First-principles data

PET-MAD-S 1.6 (machine-learned potential) predicts that ordered Sn₀.₅Ge₀.₅Se₀.₅Te₀.₅ (Pm, No. 6) (remark: doubtful: it includes the strain energy of another functional's geometry) has an E_form of -0.20 eV per atom.

HSE06@PBE predicts that PbSiPAs (R3m, No. 160) has a calculated lowest direct bandgap of 1.585 eV.

PBE gives In2GaAs3 (Imm2) (+2% biaxial strain in the (001) plane, other dimensions held) an elastic strain energy of 7.132 meV per atom and an average in-plane stress (tensile positive) of 2.152 GPa.

r²SCAN gives Hf2TiGeO8 (P2) (+1.5% uniaxial strain along [001], other dimensions held) an elastic strain energy of 1.683 meV per atom and a uniaxial tensile stress (negative in compression) of 3.342 GPa.

revPBE predicts that VPbSe₃ (Pm-3m, No. 221) (remark: not the ground state) has an average DOS within approximately ±0.2 eV of the Fermi level of 0.858 states/eV per atom and a spin polarization near the Fermi level of 71.13 %.

r²SCAN predicts that WMoO6 (P21) (remark: doubtful) has a harmonic average of the effective mass of holes over crystal directions of 1.635 mₑ.

MACE-MPA-0 (machine-learned potential) predicts that SnCa₂Sb (Amm2, No. 38) ((010) biaxial strain, ε = +2.4%) has an average volume per atom of 31.1 Å^3/atom.

r²SCAN predicts that Cu2SnS3 (Cc) (+1.2% biaxial strain in the (001) plane) has a maximum first-shell bond length around copper of 2.349 Å and an out-of-plane strain normal to (001) of -0.863 %.

MACE-MPA-0 (machine-learned potential) predicts that lanthanum hexaboride (Pm-3m, No. 221) (using the CaB₆ cell parameters) has a lowest Γ-point phonon frequency excluding acoustic modes (imaginary reported as negative) of 178.9 1/cm.

r²SCAN gives NbTaAl6 (Cmmm) a ρ of 5.774 g/cm^3, a mean nearest-neighbour (NN) spacing of 2.708 Å, an a of 5.419 Å, a b-axis lattice constant of 8.534 Å, a unit-cell parameter c of 5.419 Å and a ⟨d⟩ from the Ta site to its 12 NNs of 2.814 Å.

PBEsol predicts that Ti2CrN3 (Immm) (-1.6% biaxial strain in the (001) plane) has an average volume per atom of 8.9 Å^3/atom.

PBEsol gives ordered Ba₀.₂₅Sr₀.₇₅F₂ (R-3m, No. 166) ((0001) biaxial strain, ε = +1%) (remark: doubtful) a harmonic average of the effective mass of holes over crystal directions of 2.916 mₑ.